PBEsol on HSE06 geometries gives a Si dangling bond (backed by two N and one O) with added Br (charge 0; 0.2 Å into the amorphous SiO2 from the interface; nearest its centre are Br at 1.1 Å, Si at 1.1 Å and N at 2.2 Å) in a stack of Si3N4 with an overlayer of SiO2 (remark: atoms' shifts narrowly missed their lab check; one small model of the interface) an O 1s ΔBE due to the defect (initial state, single atom, r = 3.1 Å from the defect centre) of -0.05 eV, a Si 2p ΔBE due to the defect (initial state, single atom, r = 3.2 Å from the defect centre) of 0.02 eV, an O 1s ΔBE due to the defect (initial state, single atom, r = 3.4 Å from the defect centre) of -0.02 eV, a defect-induced ΔEB(Si 2p) (initial state, one atom 3.6 Å from the defect center, lower of 2 distinct values there) of -0.07 eV, an initial-state Si 2p core-electron binding energy shift (ΔCEBE) induced by the defect on one atom lying 3.6 Å from its centre, the higher in value of 2 classes at that radius of 0.24 eV and an O 1s ΔBE due to the defect (initial state, single atom, r = 3.6 Å from the defect centre) of -0.14 eV.
PBEsol on HSE06 geometries gives an O vacancy (charge +2; 0.1 Å into the amorphous Al2O3 from the interface; nearest its centre are O at 2.1 Å, Al at 2.1 Å and O at 2.4 Å) in a stack of all-amorphous HfO2-on-Al2O3 stack (remark: atoms' shifts narrowly missed their lab check; one small model of the interface; includes a wider rearrangement of the stack; atoms move off their sites; a lower structure may be missing) an O 1s ΔBE due to the defect (initial state, single atom, r = 2.1 Å from the defect centre) of 0.74 eV, an Al 2p ΔBE due to the defect (initial state, single atom, r = 2.1 Å from the defect centre) of 0.23 eV, an O 1s ΔBE due to the defect (initial state, single atom, r = 2.4 Å from the defect centre) of 0.57 eV, a Hf 4f ΔBE due to the defect (initial state, single atom, r = 2.4 Å from the defect centre) of 0.32 eV, an O 1s ΔBE due to the defect (initial state, single atom, r = 2.5 Å from the defect centre) of 0.45 eV and a defect-induced ΔEB(O 1s) (initial state, one atom 2.7 Å from the defect center, lower of 2 distinct values there) of 0.47 eV.
PBEsol on HSE06 geometries gives an O vacancy (charge 0; 1.9 Å into the amorphous ZrO2 from the interface; nearest its centre are Zr at 2.0 Å, Zr at 2.1 Å and Zr at 2.2 Å) in a stack of all-amorphous ZrO2-on-Al2O3 stack (remark: atoms' shifts narrowly missed their lab check; one small model of the interface) an O 1s ΔBE due to the defect (initial state, single atom, r = 3.6 Å from the defect centre) of -0.01 eV, an Al 2p ΔBE due to the defect (initial state, single atom, r = 3.6 Å from the defect centre) of 0.06 eV, an O 1s ΔBE due to the defect (initial state, single atom, r = 3.7 Å from the defect centre) of 0.03 eV and a Zr 3d ΔBE due to the defect (initial state, single atom, r = 3.9 Å from the defect centre) of -0.03 eV.
PBEsol on HSE06 geometries gives an O vacancy (charge +2; 3.1 Å into the amorphous SiO2 from the interface; nearest its centre are O at 1.2 Å, O at 1.7 Å and Si at 2.0 Å) in a stack of all-amorphous Hf0.5Zr0.5O2-on-SiO2 stack (remark: atoms' shifts narrowly missed their lab check; one small model of the interface; includes a wider rearrangement of the stack) an O 1s ΔBE due to the defect (initial state, single atom, r = 2.7 Å from the defect centre) of 1.70 eV, a Si 2p ΔBE due to the defect (initial state, single atom, r = 3.0 Å from the defect centre) of 1.08 eV, an O 1s ΔBE due to the defect (initial state, single atom, r = 3.0 Å from the defect centre) of 0.40 eV, a defect-induced ΔEB(O 1s) (initial state, one atom 3.1 Å from the defect center, lower of 2 distinct values there) of 0.42 eV, an initial-state O 1s core-electron binding energy shift (ΔCEBE) induced by the defect on one atom lying 3.1 Å from its centre, the higher in value of 2 classes at that radius of 1.78 eV and a defect-induced initial-state O 1s binding-energy shift for one atom 3.4 Å from the defect center (3rd highest value among 3 site types at that distance) of 0.57 eV.
PBEsol on HSE06 geometries predicts that interstitial H (charge -1; 1.1 Å into the amorphous SiO2 from the interface; nearest its centre are H at 0.0 Å, Si at 1.5 Å and O at 2.4 Å) in a stack of SiO2/Si(110) (remark: atoms' shifts narrowly missed their lab check; one small model of the interface) has an O 1s ΔBE due to the defect (initial state, single atom, r = 3.9 Å from the defect centre) of -0.17 eV.
PBEsol on HSE06 geometries predicts that a Si vacancy (charge -2; 0.7 Å into the 4H-SiC from the interface; nearest its centre are C at 0.7 Å, Si at 1.3 Å and C at 1.7 Å) in a stack of SiO2/4H-SiC(11-20) interface (remark: atoms' shifts narrowly missed their lab check; one small model of the interface; atoms move off their sites; not converged with the cell's size) has an initial-state O 1s core-electron binding energy shift (ΔCEBE) induced by the defect on one atom lying 2.6 Å from its centre, the higher in value of 2 classes at that radius of -1.00 eV, a Si 2p ΔBE due to the defect (initial state, single atom, r = 2.9 Å from the defect centre) of -0.73 eV, a defect-induced initial-state Si 2p binding-energy shift for one atom 3.0 Å from the defect center (3rd highest value among 3 site types at that distance) of -1.14 eV, a defect-induced initial-state Si 2p binding-energy shift for one atom 3.0 Å from the defect center (2nd highest value among 3 site types at that distance) of -0.74 eV, an initial-state contribution to the defect-induced Si 2p binding-energy shift ΔEB of an individual atom 3.0 Å from the defect center (algebraically largest of 3 distinct shifts at that distance) of -0.32 eV and a C 1s ΔBE due to the defect (initial state, single atom, r = 3.0 Å from the defect centre) of -0.98 eV.
PBEsol on HSE06 geometries gives an O vacancy (charge +2; 4.9 Å into the amorphous SiO2 from the interface; nearest its centre are O at 2.1 Å, Si at 2.2 Å and Si at 2.3 Å) in a stack of m-HfO2(001) on a-SiO2 (remark: atoms' shifts narrowly missed their lab check; one small model of the interface) a defect-induced ΔEB(O 1s) (initial state, one atom 3.7 Å from the defect center, lower of 2 distinct values there) of 0.79 eV, an initial-state O 1s core-electron binding energy shift (ΔCEBE) induced by the defect on one atom lying 3.7 Å from its centre, the higher in value of 2 classes at that radius of 1.04 eV, an O 1s ΔBE due to the defect (initial state, single atom, r = 3.8 Å from the defect centre) of 1.29 eV, a Si 2p ΔBE due to the defect (initial state, single atom, r = 3.9 Å from the defect centre) of 0.65 eV and a Si 2p ΔBE due to the defect (initial state, single atom, r = 4.0 Å from the defect centre) of 1.82 eV.
PBEsol on HSE06 geometries gives an O vacancy (charge +2; 6.3 Å into the amorphous InGaZnO4 from the interface; nearest its centre are O at 2.6 Å, Ga at 2.6 Å and O at 2.7 Å) in a stack of amorphous HfO2 on amorphous InGaZnO4 (remark: atoms' shifts narrowly missed their lab check; one small model of the interface; includes a wider rearrangement of the stack; atoms move off their sites) an O 1s ΔBE due to the defect (initial state, single atom, r = 3.0 Å from the defect centre) of 0.70 eV, a defect-induced ΔEB(O 1s) (initial state, one atom 3.1 Å from the defect center, lower of 2 distinct values there) of 0.17 eV, an initial-state contribution to the defect-induced O 1s binding-energy shift ΔEB, averaged over 2 atoms 3.1 Å from the defect center (algebraically higher of 2 distinct shifts at that distance) of 0.62 eV, an In 3d ΔBE due to the defect (initial state, single atom, r = 3.3 Å from the defect centre) of 0.51 eV, a defect-induced ΔEB(O 1s) (initial state, one atom 3.3 Å from the defect center, lower of 2 distinct values there) of -0.13 eV and an initial-state O 1s core-electron binding energy shift (ΔCEBE) induced by the defect on one atom lying 3.3 Å from its centre, the higher in value of 2 classes at that radius of 0.07 eV.